zinc-blende SiGe (space group F-43m), +3.6% biaxial strain in the (110) plane, other dimensions held by GFN1-xTB (tight binding) → lowest optical phonon at the zone centre (negative if imaginary) 273.3 cm⁻¹
TiSnSe₄, two-dimensional structure, -1.5% biaxial strain in its plane by PET-OMat-S (machine-learned potential) → lowest optical phonon at the zone centre (negative if imaginary) -87.12 cm⁻¹
SnSb₂Te₄, two-dimensional structure, -0.8% biaxial strain in its plane by DFT-PBE → lowest optical phonon at the zone centre (negative if imaginary) 30.59 cm⁻¹
Ge₃Si₅ (space group #8) by PET-OMat-S (machine-learned potential) → lowest optical phonon at the zone centre (negative if imaginary) 78.09 cm⁻¹
MgZn₃O₄ (space group #156), -2.4% biaxial strain in the (11-20) plane by DFT-PBEsol → lowest optical phonon at the zone centre (negative if imaginary) 68.91 cm⁻¹
ScInN₂ (space group #156) by DFT-PBE → lowest optical phonon at the zone centre (negative if imaginary) 119.2 cm⁻¹, mean electronic relative permittivity 6.964
wurtzite AlN (space group P63mc) by DFT-PBEsol → lowest optical phonon at the zone centre (negative if imaginary) 233.3 cm⁻¹
half-Heusler NbCoSb (space group F-43m), +2.4% biaxial strain in the (001) plane, other dimensions held by DFT-PBEsol → lowest optical phonon at the zone centre (negative if imaginary) 171.0 cm⁻¹
CuPt-ordered Ga₂PAs (space group #160), +1.5% uniaxial strain along [11-20], other dimensions held by DFT-PBE → lowest optical phonon at the zone centre (negative if imaginary) 69.31 cm⁻¹
CaZnO₂ (space group #156) by DFT (LDA) → lowest optical phonon at the zone centre (negative if imaginary) 103.7 cm⁻¹, mean electronic relative permittivity 4.174, long-wavelength refractive index (mean over directions) 2.043
zirconium silicon telluride (space group #129) by DFT (LDA) → lowest optical phonon at the zone centre (negative if imaginary) 86.36 cm⁻¹
cubic rubidium cadmium trifluoride, on the lattice of KCdF3 by PET-MAD-S 1.6 (machine-learned potential) → lowest optical phonon at the zone centre (negative if imaginary) 72.79 cm⁻¹
ScAlN₂ (space group #123), +0.8% biaxial strain in the (110) plane by DFT-PBEsol → lowest optical phonon at the zone centre (negative if imaginary) 135.3 cm⁻¹
mercuric telluride (space group #154) by DFT-r2SCAN → lowest optical phonon at the zone centre (negative if imaginary) 21.08 cm⁻¹
In₂Ga₂N₃As (space group #8) by PET-OMAD-S (machine-learned potential) → lowest optical phonon at the zone centre (negative if imaginary) 60.02 cm⁻¹
cubic BaZrO3 (space group Pm-3m), -1.2% biaxial strain in the (110) plane by PET-MAD-S 1.6+D3(BJ) (machine-learned potential) → lowest optical phonon at the zone centre (negative if imaginary) 105.6 cm⁻¹
NaLiSiH₆ (space group #216), +1% uniaxial strain along [111] by DFT-PBE (remark: doubtful) → lowest optical phonon at the zone centre (negative if imaginary) -64.12 cm⁻¹
HfV₃O₈ (space group #8) by PET-OMat-S (machine-learned potential) → lowest optical phonon at the zone centre (negative if imaginary) -175.8 cm⁻¹
Pb₂SnTiO₆ (space group #123) by DFT-PBE → lowest optical phonon at the zone centre (negative if imaginary) -213.2 cm⁻¹
CsCl-type ruthenium monosilicide (space group #221), -3% uniaxial strain along [110], other dimensions held by PET-MAD-S 1.6 (machine-learned potential) → lowest optical phonon at the zone centre (negative if imaginary) 237.1 cm⁻¹
SrCa₂F₆ (space group #164) by DFT-PBEsol → lowest optical phonon at the zone centre (negative if imaginary) 95.86 cm⁻¹, mean electronic relative permittivity 2.314
Pb3ZrTi2O9 (space group Pm) by MACE-MPA-0 (machine-learned potential) → lowest optical phonon at the zone centre (negative if imaginary) 38.98 cm⁻¹
AuCu3-type LuGa₃ by DFT-PBEsol → lowest optical phonon at the zone centre (negative if imaginary) 98.34 cm⁻¹
MoTiB₂ (space group #109) by SevenNet-0 (machine-learned potential) → lowest optical phonon at the zone centre (negative if imaginary) 117.4 cm⁻¹